Computed values

* atomic O adsorbed on GaAs(100)-(2×2), ending in As-S pairs, coverage 0.78 per nm²: r2SCAN+rVV10 (remark: not checked against measurements; a bond of the surface opens) E_slab+ads − E_slab − E_ads,free -4.98 eV, adsorption energy with respect to 1/2 O₂(g) -2.15 eV